First-principles data

According to r²SCAN, an O atom (bonded to 1 In, 1 Ga and 2 Zn; 2.80 Å from the defect) at an O vacancy holding one H (charge -1; as H on metal; the missing O was bonded to 2 In and 1 Zn; nearest metals In at 2.0 Å, In at 2.1 Å, Zn at 2.4 Å, Ga at 2.8 Å and Ga at 2.9 Å) in InGaZnO₄ with an amorphous structure (remark: such values missed their lab check; a learned potential made the glass; metals trap two of the electrons, and in HSE06 such forms are almost never as stable as charge +1) has an electric quadrupole coupling constant C_Q of the O-17 nucleus of 2.73 MHz and an asymmetry parameter of the nuclear quadrupole interaction of 0.55.